1. cubic ordered In$_{0.75}$Al$_{0.25}$As [P$\bar{4}$3m, #215], ruthenium on the indium site (RuIn), alloy with ordered site occupancies: DD-RSH-CAM Ru–As nearest-neighbour bond length for charge +1 2.37 angstrom, off-centre displacement of the Ru atom at charge +1 0.02 angstrom, Ru–As nearest-neighbour bond length for charge 0 2.40 angstrom, off-centre displacement of the Ru atom at charge 0 0.12 angstrom, Ru–As nearest-neighbour bond length for charge -1 2.44 angstrom, off-centre displacement of the Ru atom at charge -1 0.01 angstrom